First-principles data

Calculations on MnSiN₂ (Pna2₁) with r2SCAN shifted to the HSE06 gap yield a RI (long-wavelength limit) of 2.22, a high-frequency dielectric constant of 4.92, a RI at 589 nm of 2.28, a double refraction at long wavelengths of 0.019, a birefringence (λ = 589 nm) of 0.025 and an Abbe no. of 27.